| Crystal | System | Functional | Remark | Mean initial-state O 1s binding-energy shift (relative to the same atoms without the defect) [eV] |
|---|---|---|---|---|
| amorphous Ga-Zn oxide (Ga:Zn = 5:1) | 11 O atoms (those within 4 Å of the defect) at interstitial H (charge -1; as H on metal; nearest metals Zn at 1.6 Å, Ga at 1.7 Å, Ga at 3.0 Å, Ga at 3.1 Å and Ga at 3.6 Å) | r2SCAN meta-GGA | not checked against measurements; a learned potential made the glass; usually not the lowest form at this charge; without the cell's charged background, about 0.2 eV higher per unit of positive charge | -0.19 |